First-principles data

HSE06 run on zinc-blende GeSi (F-43m), point defect Hg_Si, an ordered alloy, charge -1, spin 1/2, about Cs symmetry, nucleus: Hg with 4 Ge at 2.50 to 2.63 Å, part of the defect, 2.63 Å from the atom with the most spin (remark: sensitive to the k-mesh; the isotropic part lacks core polarization) finished: A_iso(¹⁹⁹Hg) = -378 MHz, anisotropic ¹⁹⁹Hg hyperfine constant b (A∥ = a + 2b) = 140 MHz